Simulation summary

Calculations on a Ga atom (bonded to 4 O at 1.82 to 1.89 Å) in amorphous InGaZnO4 (defect-free, quenched sample 7) with HSE06 on r²SCAN geometries (remark: such values missed their lab check; a learned potential made the glass; the sign means little, as η is near 1) yield a quadrupole coupling C_Q of ⁷¹Ga of 9.6 MHz.